InAl3P2Sb2 in P-4m2 / PBEsol / C13: 48.45 GPa / C33: 91.91 GPa / C44: 41.56 GPa / Poisson's ratio νH in the Hill approximation: 0.280 / empirical-model Hv: 4.947 GPa / polycrystalline longitudinal sound velocity: 5.154 km/s
Dy₂ScInO in #123 / PBEsol (remark: doubtful) / formation energy: -1.53 eV/atom